Simulation summary

Within r2SCAN meta-GGA, cubic Ni16Mn6As7 in No. 225 is found to have a modulus of rigidity (G) of 75 GPa and an E-modulus of 196 GPa.